Simulation summary

PBEsol run on BiIn, slab model of the (010) surface, roughly 8 angstroms thick, using the ordered phase's crystallographic axes, outermost indium atoms replaced by gallium (remark: doubtful) finished: density of states within about 0.2 eV of the Fermi level = 0.609 states/eV per atom
PBEsol run on AgAu3Sc2(110) surface in P4mm, film thickness 7.4 Å finished: density of states within about 0.2 eV of the Fermi level = 0.690 states/eV per atom
HSE06 run on AuGa(11-20) surface in P63/mmc, film thickness 9.6 Å finished: density of states within about 0.2 eV of the Fermi level = 0.334 states/eV per atom
PBEsol run on Fe3Co in P4/nmm, (100) surface, 8.4 Å film finished: density of states within about 0.2 eV of the Fermi level = 1.045 states/eV per atom, spin polarisation near the Fermi level = -47.67 %, largest spin moment on one atom = 2.956 μB
PBEsol run on ScHfGe4 in Amm2, (110) surface, 8.0 Å film finished: density of states within about 0.2 eV of the Fermi level = 0.485 states/eV per atom
r2SCAN+rVV10 run on MnTi2V2(110) surface in I4/mmm, film thickness 4.3 Å (remark: doubtful) finished: density of states within about 0.2 eV of the Fermi level = 0.997 states/eV per atom, spin polarisation near the Fermi level = -30.42 %, largest spin moment on one atom = 3.378 μB
MGGAC run on Al3Hf3IrSi2 in P-62m finished: density of states within about 0.2 eV of the Fermi level = 0.523 states/eV per atom
r2SCAN run on C3NbTa2(001) surface in Cmcm, film thickness 4.4 Å finished: density of states within about 0.2 eV of the Fermi level = 0.325 states/eV per atom